First-principles data

neodymium antimonide (Nd₅Sb₃) [No. 193] by r²SCAN → resistivity at 300 K with current parallel to a 120 μΩ-cm, resistivity parallel to c at 300 K 40 μΩ-cm
V2WMo2 [R-3m] by r²SCAN → resistivity at 300 K with current parallel to a 6.9 μΩ-cm, resistivity parallel to c at 300 K 8.4 μΩ-cm